Compound	Symmetry	Case	Theory	Result
NbZr2C2N	No. 164	-	OFR2	cell volume per atom 12.0 Å3/atom
tetragonal YC2	No. 139	ε_[110] = +2%, uniaxial	HISS	frequency of the lowest Γ-point optical mode (negative values denote imaginary frequencies) 301.1 1/cm